amorphous indium gallium zinc oxide with an atomic ratio of In:Ga:Zn = 3:1:1, O atom (bonded to 2 In and 1 Ga at 1.83 to 2.08 Å), defect-free, melt-quenched sample 5 by r2SCAN (remark: such values missed their lab check; a learned potential made the glass) -> ¹⁷O quadrupolar coupling constant C_Q 5.33 MHz, asymmetry parameter of the nuclear quadrupole interaction 0.50
the reaction Rh(acac)3* → Rh(acac)2* + acac* on Al/Rh-terminated RhAl(110), acac: acetylacetonate by harmonic transition-state theory on RPBE//rev-vdW-DF2 (remark: the barrier may be far too high, as the path may not begin at the reactant's lowest pose; DFT didn't follow the whole path; the reactant is unbound in this method, so this means little) -> log10 of the forward rate constant in s⁻¹ at 200 °C 8.6, log10 of the forward rate constant in s⁻¹ at 300 °C 9.7, log10 of the forward rate constant in s⁻¹ at 400 °C 10.4
uncoated θ-TaN(0001) whose outermost layer is Ta, ordered monolayer of the phosphonic acid C10H6F17O3P (R-PO(OH)2 → RPO3H* + ½ H2, R = 1H,1H,2H,2H-perfluorodecyl), 2.69 molecules/nm², 1 per cell by optB88-vdW on rev-vdW-DF2 geometries (remark: not checked against measurements; the uncoated surface has a lower, rebuilt form; a packing that reacted further is lower, so the layer may not last) -> reaction energy per molecule relative to the uncoated surface and gas-phase molecules (negative = favorable) -4.11 eV
Ge1 Hf1 Os1 (P6̄2m, No. 189) by PBEsol (remark: not checked against measurements; the lattice has imaginary phonons at 295 K in one or more functionals) -> total Fermi surface area, summed over both spins 19.5 Å⁻², vF (Fermi-surface average) 5.37 ×10⁵ m/s, Fermi-level DOS per atom 0.421 states/(eV atom)
molybdenum (Im3̄m, No. 229), Ge replacing Mo at a ⟨100⟩ dislocation of edge character, b = ⟨100⟩, line direction ⟨011⟩, slip plane (011), defect spacing of 8.9 Å along the line by RPBE on PBEsol geometries (remark: the same calculation in r2SCAN missed its lab check in other metals) -> defect–dislocation interaction energy, with attraction counted as positive 1.45 eV
Si(111), with one H on each top Si atom, etch step (*Si)2SiBr2 → the surface without it + SiBr2(g) (SiBr2 leaving; once the site has reacted with 1 HBr), 1.15 nm² cell by rev-vdW-DF2//r2SCAN+rVV10 (remark: r2SCAN+rVV10 missed its lab check on desorption) -> ΔE_rxn (to separated products) 2.70 eV, desorption energy E_des of the volatile product 0.61 eV
SiO₂(101) (α-cristobalite, 4.9 single silanols/nm²), band of the antisymmetric N-C stretch of CH3 bonded to N (mixed with the rock of CH3 bonded to N; 3 modes per cell) at the reacting site before the step O-Mo(NMe2)3* → O-MoH(NMe2)2* + MeN=CH2 (earlier: Mo(NMe2)4 binds at O-H and loses NMe2 as HNMe2), 1.6 nm² per periodic cell by r2SCAN+rVV10 -> average length of the bonds undergoing the stretching vibration 1.458 Å, axial component of the bond's Cartesian interatomic force constant 18.4 eV/Å², proportion of the band due to the named motion 67 %
monoclinic HfO2 (P21/c), La on Hf's site next to S on O's site, charge -1, on the O site with 3 Hf at 2.04 to 2.14 Å by r2SCAN (remark: such values missed their lab check) -> O 1s binding energy shift from the defect-free crystal in the initial-state approximation, for one atom 2.3 Å from the defect centre (lower value of 2 site types at this distance) -0.47 eV, initial-state O 1s core-level binding energy shift relative to the pristine crystal, averaged over 2 atoms at 2.3 Å from the defect center (higher value of 2 inequivalent site types at that distance) -0.41 eV, initial-state O 1s core-level binding energy shift relative to the pristine crystal for an atom 2.8 Å from the defect center -0.51 eV, initial-state O 1s core-level binding energy shift relative to the pristine crystal for an atom 3.0 Å from the defect center -0.34 eV, O 1s ΔBE (initial state, defective minus perfect crystal, 3-atom average at 3.5 Å from the defect center) -0.33 eV, initial-state O 1s core-level binding energy shift relative to the pristine crystal for an atom 3.6 Å from the defect center -0.45 eV
beta-trisilicon tetranitride (P6₃/m, No. 176), substitutional Rh on the Si site, charge -1, spin 1, about C1 symmetry, nucleus: Si with 4 N at 1.66 to 1.76 Å, 2.91 Å from the atom with the most spin by r2SCAN on HSE06 geometries -> site spin magnetisation (Voronoi-cell integration) 0.018 electrons
extra hydrogen atom in an interstitial position near the boundary between HfO₂ (amorphous) and WSe₂ (monolayer), 5.3 Å into the amorphous HfO2 from interface 1, bonded to 1 O at charge +1, bonded to 3 Hf at charge -1, Fermi level at the VBM of monolayer WSe2, against H2 molecules by HSE06+D3(BJ) (remark: one site in one model; not checked against measurements) -> E_form(q = 0) 2.53 eV, E_form(q = -1) 2.28 eV
α-quartz GeO2 (P3121), F on O's site next to Hf on Ge's site, charge 0, spin 1/2, about C1 symmetry, nucleus: Ge with 3 O at 1.75 to 1.77 Å, with the most spin by DD-PBE0 on HSE06 geometries (remark: this charge is never the stable one; the sign means little, as η is near 1) -> nuclear quadrupole coupling constant CQ of ⁷³Ge 16.2 MHz
LiF (100) surface, ligand transfer F* + Hacac → acac* + HF, which hands acac to a top Li atom (originally bonded to 5 F), 1.18 nm² slab cell by RPBE//r2SCAN+rVV10 (remark: r2SCAN+rVV10 missed its lab check on barriers; a higher saddle may lie on the way; a lower path may exist; includes a rearrangement after desorption; the barrier may be largely the molecule's release from another site; the saddle may be that of another motion) -> largest cumulative energy rise from any state to a later one on the reaction and desorption pathway 1.90 eV
N at the Σ17 (530)[001] symmetric tilt grain boundary in bcc W, one solute atom per 0.88 nm² by PBEsol (remark: the same calculation in r2SCAN missed its lab check) -> segregation energy at the most stable site, relative to an interstitial site in bulk W (negative = favorable segregation) -2.49 eV
amorphous SiO2 on amorphous InGaZnO4, O atom (bonded to 1 H at 1.01 Å, 1 Zn at 2.09 Å and 2 In at 2.14 to 2.21 Å; bonded to the added H; 2.3 Å into the amorphous InGaZnO4 from the interface) at a Ga vacancy with added 2 H (charge -1; 2.4 Å into the amorphous InGaZnO4 from the interface) in a stack by HSE06 ΔSCF (remark: atoms' shifts narrowly missed their lab check; one small model of the interface; includes a wider rearrangement of the stack; atoms move off their sites) -> defect-induced shift in the O 1s binding energy of the same atom 1.02 eV
Ta4N3 (I4/mmm), vacancy-ordered rock-salt structure by r2SCAN -> ⟨q_Bader⟩ (Ta) 1.41 e, ⟨q_Bader⟩ (N) -1.89 e
zinc-blende aluminium arsenide, As vacancy neighboring substitutional C on the As site, charge state 0 by r2SCAN -> atoms-in-molecules (AIM) charge of one aluminum atom 4.1 Å from the defect's center 1.42 e, As Bader charge averaged over 5 atoms located 5.2 Å from the center of the defect -1.98 e, atoms-in-molecules (AIM) charge of one aluminum atom 5.8 Å from the defect's center 1.99 e, atoms-in-molecules (AIM) charge of one arsenic atom 5.9 Å from the defect's center -1.99 e
lithium in place of an titanium atom in amorphous Ru₅₀Ti₅₀, unweighted average over sites by RPBE on r2SCAN geometries (remark: the same calculation in r2SCAN missed its lab check; a learned potential made the glass; only 1 site gave a value; sites were chosen for an easy hop of the host's atom) -> Ea(vacancy hop) − Ea(Ti self-hop), from barrier difference minus vacancy binding -0.30 eV
wurtzite aluminium nitride, substitutional Si on the Al site neighboring substitutional Ga on the Al site, charge state -1 by r2SCAN (remark: such values missed their lab check) -> initial-state N 1s core-level binding energy shift relative to the pristine crystal for an atom 1.1 Å from the defect center -0.74 eV, initial-state N 1s core-level binding energy shift relative to the pristine crystal for an atom 2.1 Å from the defect center 0.44 eV, N 1s ΔBE (initial state, defective minus perfect crystal, 2-atom average at 2.6 Å from the defect center) -0.54 eV, N 1s ΔBE (initial state, defective minus perfect crystal, 2-atom average at 2.9 Å from the defect center) 0.32 eV, initial-state N 1s core-level binding energy shift relative to the pristine crystal for an atom 4.1 Å from the defect center -1.88 eV, initial-state N 1s core-level binding energy shift relative to the pristine crystal for an atom 4.5 Å from the defect center -0.22 eV
β-phase ZrF₄(100) with a single added ZrF₄ unit, reaction Zr* + 4 F* + 4 Htfac(g) → Zr(tfac)4(g) + 4 HF(g) (tfac = trifluoroacetylacetonate) at the added Zr atom (originally bonded to 6 F), 1.54 nm² slab cell by HSE06-D3(BJ)//r2SCAN+rVV10 (remark: r2SCAN+rVV10 missed its lab check on which materials etch) -> energy change of the overall reaction per etched atom 1.50 eV
the reaction Si2H6* → SiH3SiH2* + H* on Si-terminated tetragonal MoSi2(112) precovered with 16.9 F per nm², 1.24 nm² cell by optB88-vdW//rev-vdW-DF2 (remark: the same calculation in rev-vdW-DF2 missed its lab check on clean surfaces' barriers; the surface itself rearranges; the layer rearranges into a higher form than its reference, and a lower one may exist; the layer has a lower arrangement that the search missed; may include a further rebuilding of the surface) -> reverse barrier referenced to the products adsorbed separately 0.73 eV
one Ca atom on free-standing monolayer 1H-WSe2 with one Se vacancy in the upper face, at the transition state for passing through by r2SCAN+rVV10 -> vertical displacement from the sheet midplane, upward positive -0.92 Å, Bader charge of Ca 1.26 e, d_min(Ca–Se) 2.52 Å, d_min(Ca–W) 2.70 Å, deformation energy of the sheet 6.05 eV
H(ads) on Ru(101̄5) precovered by 1,3-cyclohexadiene at 1.8 molecules per nm², 1.69 nm² cell, chd: 1,3-cyclohexadiene by RPBE//rev-vdW-DF2 (remark: the same calculation in rev-vdW-DF2 missed its lab check on clean surfaces; the clean surface's cell may differ in width) -> ΔΔE_ads vs. clean surface (positive = weaker binding) 0.03 eV
transition state of the gas-phase ligand exchange Ni(CH2CHCH2)Cp + BCl3 → NiCpCl + BCl2CH2CHCH2, triplet PES by ωB97X-D3(BJ) -> forming B–C bond length 2.70 Å, Mayer bond order (MBO) of the B–C bond being formed 0.20
AlAs (F-43m) with Sn replacing 3.12% of the Al atoms (6.8×10²⁰ cm⁻³), periodically repeated neutral dopants, lattice constants fixed at the undoped r2SCAN values, no SOC by TASK on r2SCAN geometries (remark: the same calculation in HSE06 missed its lab check; dopant states pin the Fermi level, so the carrier count is an estimate) -> height of the Fermi level above the valence band top 2.523 eV